DFT results

AlN(10-10), with one F on each top Al and one H on each top N, after replacing 2.2 N per nm² by 3 F each (lateral cell area of 0.93 nm²) was studied in HSE06//r²SCAN+rVV10 (remark: a rebuilt layer, which a real surface needn't reach), where its surface-modification-induced change in vacuum level relative to the electrostatic potential at the slab center equals -0.08 eV.

Within rev-vdW-DF2//r²SCAN+rVV10, Si(100)(2×1)-H (one H atop each dimer atom) with 1.7 F per nm² substituted for H (lateral cell area of 1.18 nm²) (remark: r2SCAN+rVV10 missed its lab check on level shifts) is found to have a surface-modification-induced change in vacuum level relative to the electrostatic potential at the slab center of 0.37 eV.

a rearranged model of NH2- and NH-bearing amorphous Si3N4 with HCl adsorbed at an areal density of 1.7 nm⁻² (lateral cell area of 1.16 nm²) was studied in r²SCAN+rVV10 (remark: a rebuilt layer, which a real surface needn't reach; one patch of a glass that a learned potential made), where its surface-modification-induced change in vacuum level relative to the electrostatic potential at the slab center equals 0.52 eV.

Within rev-vdW-DF2//r²SCAN+rVV10, initially clean bixbyite In2O3(111) after adsorption of 3.4 HF/nm² (lateral cell area of 1.78 nm²) (remark: a rebuilt layer, which a real surface needn't reach) is found to have a surface-modification-induced change in vacuum level relative to the electrostatic potential at the slab center of 0.00 eV.

a rearranged form of fluorinated rutile TiO2(110), with terminal F and bridging F, after adsorbing 0.9 HF per nm² (1.15 nm² cell) was studied in r²SCAN+rVV10 (remark: sensitive to the slab's thickness), where its surface-modification-induced change in vacuum level relative to the electrostatic potential at the slab center equals -0.06 eV.

the restructured bare (010) surface of β-Ga2O3 following adsorption of 14.6 hydrogen atoms per square nanometer (lateral cell area of 1.37 nm²) was studied in rev-vdW-DF2//r²SCAN+rVV10 (remark: a rebuilt layer, which a real surface needn't reach), where its surface-modification-induced change in vacuum level relative to the electrostatic potential at the slab center equals -1.90 eV.

Within HSE06//r²SCAN+rVV10, Cl-covered InP(110) at a coverage of 16.3 Cl atoms/nm², starting from the clean surface (lateral cell area of 1.47 nm²) (remark: a rebuilt layer, which a real surface needn't reach; r2SCAN+rVV10 missed its lab check on level shifts) is found to have a surface-modification-induced change in vacuum level relative to the electrostatic potential at the slab center of 1.61 eV.

4.4 HF/nm² adsorbed on fluorinated α-Al2O3(0001) with an initial bridging-F coverage of 15.3 nm⁻² (lateral cell area of 1.37 nm²) was studied in HSE06//r²SCAN+rVV10 (remark: a rebuilt layer, which a real surface needn't reach), where its surface-modification-induced change in vacuum level relative to the electrostatic potential at the slab center equals -0.33 eV.